Simulation summary

S on As's site at the Ga core of the Frank partial of vacancy type in gallium arsenide (space group F$\bar{4}$3m) (1/3⟨111⟩ partial dislocation, line along ⟨110⟩, fault in the (111) plane, core configuration of lowest energy found, periodic images of the defect 16.0 Å apart along the line) was studied in DFT (r2SCAN), where its distance from S to its nearest atom (in the bulk, charge +1) equals 2.49 Å and its Löwdin charge of S (in the bulk, charge +1) equals -0.10 e.
Within DFT (r2SCAN), S on C's site at the C core of the Frank partial of vacancy type in SiC (space group P63mc) (4H polytype, Burgers vector 1/4[0001], line along ⟨11-20⟩, fault plane (0001), lowest core structure found, one defect per 12.3 Å of line) is found to have a distance from S to its nearest atom (in the bulk, charge +2) of 2.18 Å and a Löwdin charge of S (in the bulk, charge +2) of 0.00 e.